First-principles data

We ran r2SCAN+rVV10 on N-covered Al(111) at a coverage of 4.8 N atoms/nm², starting from the clean surface (0.83 nm² cell) (remark: a rebuilt layer, which a real surface needn't reach) and found that its mean d(Al–Al) of intact back bonds, pre-modification, surface Al receiving 1 added N is 2.833 Å and its mean bond distance from surface Al carrying 1 added N to its back-bonded Al neighbours, intact bonds, after modification is 2.868 Å. We ran ωB97M(2)//PBE0-D3(BJ) on the gas-phase reaction AlCl2(NiPr2) → AlCl2(NHiPr) + propene (remark: not checked against measurements) and found that its one-step activation enthalpy at 298 K is 294.5 kJ/mol. We ran CCSD(T)//ωB97X-D3(BJ) on gaseous N2H (name: diazenyl radical) (remark: not checked against measurements) and found that its vertical electron detachment energy of the weakly bound anionic fragment complex is 0.79 eV. We ran r2SCAN-D4//ωB97X-D3(BJ) on O-atom loss on electron ionization of gaseous IrO2(OH) (products: IrO(OH)⁺ + O + 2 e⁻) (remark: not checked against measurements) and found that its thermodynamic threshold energy at 0 K is 14.66 eV. We ran DD-PBE0 on F occupying the oxygen site in amorphous 1:2:1 In-Ga-Zn oxide (at an O site originally bonded to Ga at 1.82 Å, Ga at 1.90 Å, In at 2.20 Å) (remark: a learned potential made the glass; not checked against measurements; one site in one model; the ion has left its site, so it's more like an interstitial near a neutral vacancy) and found that its transition level (−1/+1) below Ec is -0.24 eV. We ran PBEsol on Os(0001) slab and found that its vacuum work function is 5.5 eV. We ran RPBE-D3//r2SCAN+rVV10 on Si(nPr)Cl3 adsorbed on amorphous SiO2 with 4.1 F per nm² (coverage 0.69 per nm², intact) (remark: not checked against measurements; one small patch, and a learned potential made the glass; the surface is metastable, as it has a lower form) and found that its energy of adsorption, negative when adsorption is favorable is -0.55 eV. We ran ωB97M(2) with measured sublimation enthalpies and rev-vdW-DF2's formation energy of the solid on the reaction NiCp(NO)(g) + 2 SiH4(g) → NiSi2(s) + CpH(g) + 7/2 H2(g) + NO(g) (remark: the same calculation in ωB97M-V missed its lab check) and found that its change in enthalpy on reaction, ΔH, at 298 K is -0.15 eV. We ran rev-vdW-DF2 on the elementary step AlH3I* + ScI2* → AlH2I* + ScHI2* on Al/Sc-terminated Al3Sc(111) (remark: this method puts whole depositions too far uphill; a pose with a barely broken bond is lower) and found that its energy change of the surface reaction, each species adsorbed on its own is -0.71 eV. When the I2-type BSF on (0001) in GaN [P63mc] (under 2% compressive biaxial strain in the plane) is calculated with PBEsol on r2SCAN geometries, the potential energy offset for electrons across the fault, cation-face side minus anion-face side is -0.122 eV. When gaseous [Hf(iPr)4]2 is calculated with PBE0-D3(BJ), the dipole moment μ is 0.18 D, the orbital energy of the HOMO is -6.38 eV, the computed E_LUMO − E_HOMO is 5.81 eV, the ZPE is 1923.6 kJ/mol, the standard molar entropy S°_m(298 K) is 1108 J/(mol K) and the harmonic wavenumber of the most intense infrared absorption is 3001 cm-1. When the reaction Zn-O + H2O → Zn-OH + H-O of one molecule with one Zn-O bond in amorphous Zn2SiO4 (at one 1.96 Å bond picked as typical, with the attacked Zn bonded to 4 O, and the leaving O to 1 Si and 2 Zn at angles of 113° and 121° to the bond) is calculated with rev-vdW-DF2 on r2SCAN+rVV10 geometries (remark: the same calculation in r2SCAN+rVV10 missed its lab check on reaction energies; a learned potential made the glass; other bonds change too; the search is unsure in glasses with a metal), the ΔEr with respect to the isolated gas molecule and the empty glass host (exothermic if < 0) is 0.39 eV.